Calculated properties

HSE gives N_O-H complex near the a-HfO₂/a-InGaZn₄O₇ interface (depth in a-InGaZn₄O₇ = 6.7 Å, relative to interface 1) (remark: one site in one model; shallow levels aren't counted; the passivant doesn't stay bonded at the defect; includes a wider rearrangement of the stack; a more oxidized form may be more stable; its depth differs with its charge) a stable charge state at the VBM of amorphous InGaZn₄O₇ of 6 e.